Calculated properties

[PBE0-D3(BJ)/SMD//B3LYP-D4 with 12 explicit outer waters] solution-phase reaction C2H2O4 + [WO2(C2O4)(OH)2]²⁻ → H2O + [WO2(C2HO4)(C2O4)(OH)]²⁻ (solvent: water), ligand, in any protonation state: oxalate (remark: not checked against measurements, and ωB97M-V/SMD's mean absolute error on binding constants is 2.5 log units): common logarithm of the reaction equilibrium constant at 25 °C = 0.3
[r2SCAN on r2SCAN+rVV10 geometries] TiSi2O6 with an amorphous structure, one NO molecule (remark: not checked against measurements; a learned potential made the glass; the search can miss sites where the gas takes an electron or reacts; in some cells the top is approximate, as no saddle converged): permeation energy barrier ΔE_perm (top of the easiest pathway through the glass, with the free gas as zero), median value for 5 cells = 0.95 eV
[binary-encounter-Bethe (BEB) theory on G0W0 levels//ωB97X-D3(BJ)] gaseous PH2(NHMe), name: (methylamino)phosphine (remark: not checked against measurements): total EI cross section (10 eV) = 0.0871 Å², total EI cross section (12 eV) = 0.711 Å², total EI cross section (15 eV) = 1.78 Å², total EI cross section (20 eV) = 4.06 Å², total EI cross section (30 eV) = 7.31 Å², total EI cross section (50 eV) = 9.76 Å²
[r2SCAN on HSE06 geometries] hexagonal lanthanum sesquioxide [No. 164], Si at the La position paired with F at the O position, charge +1, spin 1/2, on the O site with 6 La at a mean 2.73 Å, about C1 symmetry, nucleus: La with 7 O at 2.33 to 2.77 Å, 6.69 Å from the atom with the most spin (remark: hardly checked against measurements for such a metal; this charge is never the stable one; the cell is far too small for this state; the orbital term is left out, and may be large; the isotropic part lacks core polarization): isotropic part of the ¹³⁹La hyperfine tensor = 22.7 MHz, axial component T of the ¹³⁹La A-tensor (A∥ = a_iso + 2T) = -0.40 MHz
[optB88-vdW//rev-vdW-DF2] SiCl3 adsorbed on the Si-terminated (111) face of NiSi2 after preadsorption of 3.5 CH3 species per nm², A = 1.15 nm² (remark: the same calculation in rev-vdW-DF2 missed its lab check on clean surfaces): formation energy relative to HCl(g), SiH4(g) and H2(g) = -3.39 eV, shift in adsorption energy vs. the clean surface (positive if weaker) = 0.09 eV
[PBE0-D3(BJ) on r2SCAN+rVV10 geometries] amorphous SiO2 of ordinary density, built by bond switching, one NO molecule, at one cell's bottleneck, in a ring of 9 Si and 9 O atoms, centred 2.1 Å from the nearest atom of the undisturbed glass, closest contact N to O 2.42 Å (remark: not checked against measurements; the glass is a bond-switching model; the search can miss sites where the gas takes an electron or reacts): permeation activation energy EP (maximum along the most favorable pathway through the glass, measured from the free gas) = 0.79 eV, diffusion energy barrier ΔE_diff (top of the easiest pathway through the glass, with the lowest-energy site as zero) = 1.06 eV
[r²SCAN] bixbyite diindium trioxide, Rh at the In position, In site type: 6 × O at mean 2.18 Å, spin polarization 1 μB at q = +1 and 0 μB at q = 0 (remark: such energies were too low in their lab check): Eem for electron capture at q = +1 (vertical, if radiative) = 0.11 eV, vertical photoionization energy for electron emission from charge state 0 = 1.26 eV
[r²SCAN] GaP (gallium monophosphide) [No. 216], Ni_i at the P-terminated core of the Lomer dislocation, Burgers vector 1/2⟨110⟩, line along ⟨110⟩, glide plane (001), core structure: 5/7 ring, one defect per 15.4 Å of line (remark: the crystal between the cell's cores is strongly sheared): distance between Ni and its closest neighboring atom at the core, charge 0 = 2.23 Å, Loewdin partial charge of the nickel atom at the dislocation core, for overall defect charge 0 = 0.54 e, distance r from the core center, most stable site, charge state 0 = 3.3 Å, percentage excess in Voronoi volume, in the pristine core, at its preferred site in charge state 0 = 12.5 %
[HSE] near-interface Mg_Ga in an a-HfO2/a-InGa3Zn2O8 stack, 0.5 Å into the amorphous InGa3Zn2O8 from interface 2, at a site bonded to 4 O, Fermi level at the VBM of amorphous InGa3Zn2O8, against hcp Mg and α-Ga (remark: one site in one model; a hybrid's energy for a metal is a doubtful reference; not checked against measurements): defect formation energy in charge state +1 = -1.75 eV, defect formation energy in charge state 0 = 0.08 eV, defect formation energy in charge state -1 = 1.08 eV
[LAK with a full core hole on r2SCAN geometries] non-crystalline In–Ga–Zn oxide with [In]:[Ga]:[Zn] = 2:1:2, O atom (neighbours Ga at 1.95 Å (which has 4 O), Ga at 1.99 Å (4 O), Zn at 2.11 Å (5 O), In at 2.33 Å (5 O); 1.64 Å from the defect) at an O vacancy (charge +2; the missing O was bonded to 2 In, 1 Ga and 1 Zn; nearest metals Ga at 1.6 Å, Zn at 1.9 Å, In at 2.5 Å, In at 2.7 Å and In at 3.3 Å), broadened by 1 eV, energy scale aligned to the experimental peak of ZnO (remark: such values missed their lab check; a learned potential made the glass; includes a lasting rearrangement of the glass): X-ray absorption onset E_onset at the O K edge (0.25 Mb criterion) = 531.55 eV, O K-edge XAS intensity-weighted average energy (IWAE, 528–548 eV) = 538.66 eV, photon energy of the 1st of 3 absorption maxima at the oxygen K edge = 532.8 eV, energy of the 2nd of 3 peaks in the O K-edge XANES = 539.7 eV, energy position of peak 3 of 3 in the O K-edge absorption spectrum = 545.4 eV
[r2SCAN+rVV10] zinc blende AlN co-doped with 25% Zn and 25% Sn on the cation sites, fully relaxed Al24Zn12Sn12N48 supercell, one special quasi-random structure: effective coordination number (ECN) of Al = 3.9, mean interatomic distance from Al to its bonded neighbors = 1.898 Å, effective coordination number (ECN) of Sn = 4.0, mean interatomic distance from Sn to its bonded neighbors = 2.056 Å, effective coordination number (ECN) of Zn = 3.9, mean interatomic distance from Zn to its bonded neighbors = 2.033 Å
[optB86b-vdW on r2SCAN geometries] Ti (titanium) [No. 194], Be impurity (remark: the same calculation in r2SCAN missed its lab check on differences between solutes): equilibrium activation energy for diffusion by the vacancy mechanism, relative to its most stable site = 3.11 eV
[transition-state theory on ωB97M-V//r2SCAN+rVV10] H-covered AlN(0001) surface, reaction InCH3(g) + H* → InH(CH3)* (insertion in a surface bond) at a surface Al atom, H on 3 of every 4 surface atoms, 1.00 nm² slab cell (remark: not checked against measurements; a lower path may exist): log10 of the reaction rate per free site in s⁻¹ from the gas at 1 Torr and 1350 °C = 4.3, log10 of the reaction rate per free site in s⁻¹ from the gas at 1 Torr and 1600 °C = 4.1, log10 of the rate coefficient in s⁻¹ for crossing the barrier out of the adsorbed state at 1100 °C = 6.2, log10 of the rate coefficient in s⁻¹ for crossing the barrier out of the adsorbed state at 1350 °C = 7.2, log10 of the rate coefficient in s⁻¹ for crossing the barrier out of the adsorbed state at 1600 °C = 8.0
[HSE] monoclinic hafnium(IV) oxide [No. 14], Nb at the Hf position paired with Ca at the Hf position, charge 0, spin 1/2, about C1 symmetry, nucleus: Hf with 7 O at 2.04 to 2.22 Å, 2.21 Å from the atom with the most spin (remark: this charge is never the stable one; the isotropic part lacks core polarization): smallest-magnitude principal value of the ¹⁷⁷Hf hyperfine tensor = -14.1 MHz, ¹⁷⁷Hf HFC principal value Aii (second largest in magnitude) = -15.0 MHz, ¹⁷⁷Hf HFC principal value Aii (greatest in magnitude) = -16.6 MHz
[rev-vdW-DF2] atomic N on the Si-terminated hexagonal MoSi2(10-11) surface, the most weakly bound atom of an adsorbed layer of 9.8 N atoms/nm² (7 per cell), with the others left on the surface, most stable site (remark: the layer reconstructs the surface, and other reconstructions may be lower): N vibrational frequency (lowest of three modes, frozen lattice) = 397 cm⁻¹, vibrational wavenumber of N in the frozen host (intermediate mode of three) = 536 cm⁻¹, highest of three vibrational eigenfrequencies with only the N atom free to move = 714 cm⁻¹
[r²SCAN] •Si≡O_3 centre near the Si(001)/SiO2 interface (model 3), 3.6 Å into the amorphous SiO2 from interface 2, total charge 0, reaction: Si• + HF → Si-F + H (remark: one path at one site in one model; not checked against measurements): ΔE(∞), reactants and products each at infinite separation = -1.05 eV
[r2SCAN+rVV10] perovskite-structured KNbO3, (111) film, in-plane biaxial strain of 0%, s.g. Cm, pseudocubic lattice vectors a ≤ b ≤ c (remark: not checked against measurements; functionals give different space groups; the cell is polar, so this may be a frozen ferroelectric's response): ionic polarisation (point-charge model, formal valences) = 25.4 μC/cm2
[PBE0-D3(BJ)/SMD//B3LYP-D4] Si(GeH3)2(OH)-GeH3 + NH4⁺/F⁻ (aqueous Si–Ge cleavage, SiGe cluster model), 3 additional explicit water molecules, 1 M preassociated etchant, associative pathway (remark: this method missed its lab check): ΔG(separated reactants → reactant complex) at 25 °C = 13.9 kJ mol⁻¹, G(first intermediate, adduct) − G(separated reactants) at 25 °C = 36.5 kJ mol⁻¹, Gibbs energy at 25 °C of the second transition state, where the silicon–germanium bond breaks, referenced to infinitely separated reactants = 50.0 kJ mol⁻¹, ΔG(separated reactants → Int2) at 25 °C, with the bond cleaved and a new substituent on the central atom = 41.4 kJ mol⁻¹, Gibbs energy ΔG of transition state 3 (hydrogen transfer step) with respect to infinitely separated reactants at 25 °C = 41.5 kJ mol⁻¹, G(product complex) − G(separated reactants) at 25 °C = -36.9 kJ mol⁻¹
[r²SCAN] zinc-blende GaAs [F-43m], Ga on As's site, in its lowest form at each charge: (-/2-) level relative to the valence band maximum = 0.54 eV, shift per unit pressure of the (-1/-2) defect level measured from the valence band edge, ET − EV = 8 meV/GPa, pressure coefficient of the depth of the (-1/-2) charge transition level below the conduction band edge = 102 meV/GPa
[rev-vdW-DF2] cyclo[CCHCHCHCH] adsorbed on Si-terminated MnP-type RhSi(011) (axes b < a < c) precovered with 12.6 Si per nm², A = 1.58 nm² (remark: the surface itself rearranges; the search may have missed a lower arrangement of the layer): total net Bader charge summed over the adsorbate atoms = -1.26 e, ΔWF on adsorption = -0.16 eV, largest harmonic frequency of the adsorbed species = 3133 cm⁻¹
[LDA] antipolar orthorhombic (Pbca) HfO2 with Y on 6.25% of the cation sites and Nb on 6.25% of the cation sites, clamped to the polar phase's (001) plane at -2% biaxial strain, in its own lowest orientation, one quasi-random Hf28Y2Nb2O64 cell (remark: not checked against measurements): shortest axis of the pseudocubic unit cell = 4.889 Å, pseudocubic lattice parameter bpc, with apc ≤ bpc ≤ cpc = 5.085 Å, length of the longest pseudocubic cell edge = 5.187 Å
[r²SCAN] amorphous In-Ga-O with In:Ga = 1:5, O atom (bonded to 1 In and 2 Ga; 2.88 Å from the defect) at interstitial H (charge +1; as a hydroxyl; nearest metals Ga at 2.3 Å, Ga at 2.5 Å, In at 2.5 Å, Ga at 2.6 Å and Ga at 3.0 Å) (remark: such values missed their lab check; a learned potential made the glass): ¹⁷O quadrupole coupling constant (C_Q) = 4.06 MHz, EFG asymmetry parameter η = 0.16
[r2SCAN+rVV10] (La, Sc) co-doped Ruddlesden-Popper Sr5Ti4O13 (2 La on Sr sites and 2 Sc on Ti sites per 2 formula units), lowest-energy config. found, stress = 0, SG P-1 (remark: not checked against measurements): ⟨Sr–X⟩ bond length = 2.696 Å, shortest Sr bond length = 2.464 Å, ECN of Sr = 9.5, maximum displacement d_max of Sr from its ideal site = 0.11 Å, ⟨La–X⟩ bond length = 2.598 Å, shortest La bond length = 2.424 Å
[r²SCAN] additional gold atom in the amorphous HfSiO4 matrix, defect charge +1, ensemble average over cells (remark: a learned potential made the glass): Bader net charge qB of Au at the top of the migration barrier = 0.54 e, M_tot at the migration TS = 0.0 μB, minimum Au–neighbour separation at the saddle point of the migration path = 2.19 Å, strain energy of the glass at the transition state of migration = 0.59 eV
[HSE] GaN (gallium mononitride), Mg at the Ga position paired with Cd at the Ga position, most stable geometry for each charge state (remark: the pair may not be bound; not checked against measurements): hydrostatic strain-induced shift in formation energy for charge state q = -2 at ΔV/V = -1.5%, with EF at the valence band maximum = 229 meV, hydrostatic strain-induced shift in formation energy for charge state q = -2 at ΔV/V = +1.5%, with EF at the valence band maximum = -229 meV, ΔE_form (-2% biaxial strain, (001) plane, q = -2, EF at VBM) = 361 meV, ΔE_form (+2% biaxial strain, (001) plane, q = -2, EF at VBM) = -691 meV, E_form(ε = -1%) − E_form(ε = 0), uniaxial σ ∥ [100], q = -2, EF = EV, lowest-energy orientation = -15 meV, E_form(ε = +1%) − E_form(ε = 0), uniaxial σ ∥ [100], q = -2, EF = EV, lowest-energy orientation = -145 meV
[HSE06 on r2SCAN geometries] amorphous In-Zn-O with In:Zn = 1:2, Zn atom (bonded to 4 O; 2.65 Å from the defect) at interstitial H (charge -1; as a hydroxyl; nearest metals Zn at 2.5 Å, Zn at 2.6 Å, Zn at 2.7 Å, Zn at 2.8 Å and Zn at 2.9 Å) (remark: such values missed their lab check; a learned potential made the glass; it may ionize in a larger cell; metals trap two of the electrons, and in HSE06 such forms are almost never as stable as charge +1; includes a lasting rearrangement of the glass): ⁶⁷Zn quadrupolar coupling constant C_Q = 27.1 MHz
[r²SCAN] non-crystalline InGaZnO4 formed by cooling at 3 kelvin per picosecond, O atom (neighbours Ga at 1.87 Å (which has 4 O), Zn at 1.98 Å (4 O), In at 2.14 Å (5 O), Ga at 2.20 Å (5 O); 2.88 Å from the defect) at an O vacancy with one H 2.5 Å away (charge 0; as H on metal; the missing O was bonded to 3 In; the metals nearest to the vacant site are In at 2.1 Å, In at 2.1 Å, In at 2.2 Å, Zn at 2.9 Å and Ga at 3.5 Å) (remark: not checked against measurements; a learned potential made the glass; it may ionize in a larger cell; this form is never the stable one in HSE06): ¹⁷O isotropic hyperfine coupling constant = -40.4 MHz, ¹⁷O hyperfine principal value (smallest in magnitude) = -34.8 MHz, oxygen-17 principal hyperfine parameter A of intermediate magnitude = -34.9 MHz, largest-magnitude ¹⁷O A-tensor principal component = -51.5 MHz
[RPBE at r2SCAN's lattice] cubic Y2O3 [Ia-3], Si on Y's site next to interstitial H, charge 0, C3 symmetry, local vibrational mode: the 3rd highest of 4, 2-fold degenerate (remark: its lab check passed, but had no case like this; the structure may be metastable in r2SCAN): mode frequency (harmonic) = 765 cm⁻¹
[DD-r2SCAN] rutile tin(IV) oxide [No. 136], In at the Sn position paired with F at the O position, most stable geometry for each charge state (remark: not checked against measurements): relaxation volume ΔV_rel of the +1 charge state, Fermi energy at the valence band edge = 5.5 Å^3, relaxation volume of the defect with charge +1, electron chemical potential at the CBM = 14.1 Å^3
[B3LYP-D4/C-PCM] second transition state in Si-Ge bond breaking of SiH(GeH3)(OH)-GeH3 (a SiGe cluster) by H3O⁺-driven acid hydrolysis in water, 3 further explicit waters, etchant at 1 mol/L, direct path with no adduct; at this point: 2 H transfers: length of the Si–Ge bond to the leaving group = 4.117 Å, magnitude of the imaginary vibrational frequency = 872 cm⁻¹
[r²SCAN] MgO (magnesium monoxide), Mg vacancy paired with Sc at the Mg position, net charge -1 e (remark: such values missed their lab check, which had only other elements): initial-state chemical shift of the Mg 2p binding energy with respect to the defect-free host, averaged over 4 atoms located 3.8 Å from the center of the defect = -0.52 eV, initial-state chemical shift of the magnesium 2p binding energy for one atom 4.3 Å from the centre of the defect, referenced to the perfect lattice = -0.53 eV, initial-state chemical shift of the Mg 2p binding energy with respect to the defect-free host, averaged over 2 atoms located 4.5 Å from the center of the defect = -0.63 eV, initial-state chemical shift of the Mg 2p binding energy with respect to the defect-free host, averaged over 2 atoms located 5.3 Å from the center of the defect = -0.65 eV
[r²SCAN] Mo substituting for Cu at the coincidence interface of Al-terminated θ-CuAl2(001) with O-terminated α-quartz SiO2(0001), lowest-energy site, one solute atom per 1.08 nm², 3:5 surface unit cell match, twist angle 15°, SiO2 strain 3.5% and -0.4% (remark: an idealized interface, with no sites tried inside the SiO2; the partner has distorted): minimum Mo-Al distance from the solute = 2.49 Å, minimum Mo-Cu distance from the solute = 2.68 Å, Bader charge of the Mo solute = -2.66 e, Hirshfeld spin moment of the Mo solute = 0.00 μB, site volume of the Mo solute from Voronoi tessellation = 14.9 Å^3